Calculated properties

Co2FeSi (space group P4/mmm) by r2SCAN meta-GGA → EFG tensor eigenvalue Vzz for Si 1.89 ×10²¹ V/m², asymmetry parameter of the electric field gradient at Si 0.00
Pt4GaSi3 (space group Pm) by r2SCAN meta-GGA → EFG tensor eigenvalue Vzz for Ga -4.80 ×10²¹ V/m², asymmetry parameter of the electric field gradient at Ga 0.71, Ga quadrupolar coupling constant CQ (absolute value) 19.9 MHz, highest nuclear quadrupole resonance frequency of gallium 10.7 MHz
MnAmSe3 (space group Cmcm) by r2SCAN meta-GGA → EFG tensor eigenvalue Vzz for Mn 0.89 ×10²¹ V/m², asymmetry parameter of the electric field gradient at Mn 0.21, Mn quadrupolar coupling constant CQ (absolute value) 7.08 MHz, highest nuclear quadrupole resonance frequency of manganese 2.11 MHz
Ba2AuSi (space group Cmcm) by r2SCAN meta-GGA → EFG tensor eigenvalue Vzz for Si -3.36 ×10²¹ V/m², asymmetry parameter of the electric field gradient at Si 0.82
Ca2CrNbO6 (space group I4/m) by r2SCAN+U → EFG tensor eigenvalue Vzz for Ca -3.74 ×10²¹ V/m², asymmetry parameter of the electric field gradient at Ca 0.00, Ca quadrupolar coupling constant CQ (absolute value) 3.69 MHz, highest nuclear quadrupole resonance frequency of calcium 0.791 MHz, EFG tensor eigenvalue Vzz for Cr -0.196 ×10²¹ V/m², asymmetry parameter of the electric field gradient at Cr 0.00
RhZn2In (space group I4/mmm) by r2SCAN meta-GGA → EFG tensor eigenvalue Vzz for In 14.6 ×10²¹ V/m², asymmetry parameter of the electric field gradient at In 0.00, In quadrupolar coupling constant CQ (absolute value) 272 MHz, highest nuclear quadrupole resonance frequency of indium 45.3 MHz
LaYPtGa (space group Amm2) by r2SCAN meta-GGA → EFG tensor eigenvalue Vzz for Ga -1.16 ×10²¹ V/m², asymmetry parameter of the electric field gradient at Ga 0.67, Ga quadrupolar coupling constant CQ (absolute value) 4.79 MHz, highest nuclear quadrupole resonance frequency of gallium 2.57 MHz
C5H22B11NSn (space group P-1) by r2SCAN+rVV10 → EFG tensor eigenvalue Vzz for N -2.17 ×10²¹ V/m², asymmetry parameter of the electric field gradient at N 0.68, N quadrupolar coupling constant CQ (absolute value) 1.07 MHz, highest nuclear quadrupole resonance frequency of nitrogen 0.987 MHz, EFG tensor eigenvalue Vzz for Sn -17.3 ×10²¹ V/m², asymmetry parameter of the electric field gradient at Sn 0.05
Hf6CrIn2 (space group P-62m) by r2SCAN meta-GGA → EFG tensor eigenvalue Vzz for Cr 6.05 ×10²¹ V/m², asymmetry parameter of the electric field gradient at Cr 0.02, Cr quadrupolar coupling constant CQ (absolute value) 22.0 MHz, highest nuclear quadrupole resonance frequency of chromium 11.0 MHz, EFG tensor eigenvalue Vzz for In 17.0 ×10²¹ V/m², asymmetry parameter of the electric field gradient at In 0.00
MnTiN2 (space group I41/amd) by r2SCAN meta-GGA → EFG tensor eigenvalue Vzz for Mn 0.09 ×10²¹ V/m², asymmetry parameter of the electric field gradient at Mn 0.00, Mn quadrupolar coupling constant CQ (absolute value) 0.723 MHz, highest nuclear quadrupole resonance frequency of manganese 0.217 MHz, EFG tensor eigenvalue Vzz for Ti 1.45 ×10²¹ V/m², asymmetry parameter of the electric field gradient at Ti 0.00
Rb2BiTe2 (space group Cmc21) by r2SCAN+rVV10 → EFG tensor eigenvalue Vzz for Bi -78.1 ×10²¹ V/m², asymmetry parameter of the electric field gradient at Bi 0.03, Bi quadrupolar coupling constant CQ (absolute value) 797 MHz, highest nuclear quadrupole resonance frequency of bismuth 133 MHz
Bi3TiSbO9 (space group P21) by r2SCAN meta-GGA → EFG tensor eigenvalue Vzz for Ti 1.85 ×10²¹ V/m², asymmetry parameter of the electric field gradient at Ti 0.69, Ti quadrupolar coupling constant CQ (absolute value) 11.0 MHz, highest nuclear quadrupole resonance frequency of titanium 2.25 MHz, EFG tensor eigenvalue Vzz for Sb -8.28 ×10²¹ V/m², asymmetry parameter of the electric field gradient at Sb 0.38